formula & space group & method & remark & result & experimental value \\
\hline
hafnium rhodium silicide HfRhSi$_{2}$ & Pnma & DFT (r2SCAN) & - & E$_{form}$ -0.80 eV atom⁻¹ & - \\
Ti$_{3}$Cu$_{2}$Al$_{4}$ intermetallic & C2/m & DFT (r2SCAN) & - & compression modulus 129 GPa & - \\
Pd$_{3}$In intermetallic & Pmmn & DFT (r2SCAN) & - & mean atoms-in-molecules (AIM) basin volume for Pd 16.4 Å³; mean atoms-in-molecules (AIM) basin volume for In 14.7 Å³ & - \\
BaPt$_{2}$Zn$_{3}$ intermetallic & P6/mmm & DFT (r2SCAN) & - & calculated energy band gap 0.00 eV & - \\
K$_{5}$PPo & P4/mmm & hybrid DFT (HSE06) & - & calculated lowest direct bandgap 0.86 eV; calculated E$_{g}$^SOC 0.78 eV; calculated SOC-corrected minimum direct gap 0.84 eV & - \\
LiAcPt$_{2}$Sn$_{2}$ intermetallic & P-3m1 & DFT (r2SCAN) & - & unscreened Drude ħω_p 4.95 eV; lowest principal unscreened plasma frequency 2.62 eV; lowest plasmon excitation energy 12.49 eV; plasmonic quality factor −ε$_{1}$/ε$_{2}$ at 633 nm 0.53; fraction of incident sunlight absorbed by an opaque specimen 42 %; T$_{vis}$ of a 10 nm film 43 % & - \\
C$_{18}$H$_{17}$ClO$_{2}$S & P-1 & r²SCAN+rVV10 & - & calculated energy band gap 3.35 eV & - \\
Sc2MoFe3 & P63/mmc & DFT (r2SCAN) & - & E$_{form}$ -0.04 eV atom⁻¹ & - \\
MnNi$_{2}$ intermetallic & I4$_{1}$/amd & DFT (r2SCAN) & - & magnetic moment 1.63 μ_B/atom & - \\
MgSc8S4 & I4/m & DFT (r2SCAN) & - & E$_{form}$ -1.25 eV atom⁻¹ & - \\
nickel copper germanide Ni$_{5}$CuGe$_{3}$ & P6$_{3}$/mcm & DFT (r2SCAN) & - & Ni 3d PDOS per atom integrated over occupied states 8.9; E$_{F}$-referenced center of mass of the occupied Ni 3d partial DOS -2.17 eV; Cu 3d PDOS per atom integrated over occupied states 9.7; E$_{F}$-referenced center of mass of the occupied Cu 3d partial DOS -3.40 eV; Ge 4s PDOS per atom integrated over occupied states 1.5; E$_{F}$-referenced center of mass of the occupied Ge 4s partial DOS -9.99 eV & - \\
zirconium zinc arsenide Zr$_{2}$ZnAs & Amm2 & DFT (r2SCAN) & - & shortest Zn–As bond length 2.54 Å; shortest Zr–Zn bond length 2.72 Å & - \\
C$_{5}$H$_{5}$O$_{3}$N & P-1 & r²SCAN+rVV10 & - & N 2p PDOS per atom integrated over occupied states 3.2; band center ε_2p − E$_{VBM}$ of occupied N states -3.02 eV & - \\
ZrNiAl-type LaPtSn & - & DFT (r2SCAN) & - & mean atoms-in-molecules (AIM) basin volume for La 21.4 Å³; mean atoms-in-molecules (AIM) basin volume for Pt 26.7 Å³; mean atoms-in-molecules (AIM) basin volume for Sn 23.6 Å³ & - \\
Sc$_{5}$Mg$_{4}$Ti intermetallic & P4/mmm & DFT (r2SCAN) & - & T$_{vis}$ of a 10 nm film 32 %; hyperbolic bandwidth 0.00 eV; absorptive part ε$_{2}$ of the interband dielectric function averaged from 800 to 2500 nm 35 & - \\
rubidium sodium silicide RbNa$_{2}$Si$_{17}$ & Fd-3m & DFT (r2SCAN) & metallic, and in good metals electrons carry most of the heat & Pugh ratio (K/G) 1.46; longitudinal wave velocity 7.88 km s⁻¹; transverse elastic wave velocity v$_{t}$ 4.71 km s⁻¹; Debye-averaged speed of sound 5.22 km s⁻¹; θ$_{Debye}$ 572 K; minimum lattice contribution to the thermal conductivity 1.3 W/m-K & Debye temperature 400 K (type-II clathrate, single crystal, single-crystal X-ray diffraction) \\